A surface Hf atom (bonded to 3 O, 4 F and H; 2.2 Å below the adsorbate-free surface's top heavy atom) beside intact adsorbed ZnEt2 on HfO₂(-111) (monoclinic, fluorinated, F coverage 18.3 nm⁻²) (coverage 0.76 per nm²) was studied in r2SCAN+rVV10 (remark: the surface is metastable, as it has a lower form; a bond of the surface opens), where its Hf-O bond length (min) equals 1.96 Å, its longest Hf–O bond length equals 2.25 Å, its Hf-F bond length (min) equals 2.03 Å, its longest Hf–F bond length equals 2.37 Å and its interatomic distance between bonded Hf and H atoms equals 2.31 Å.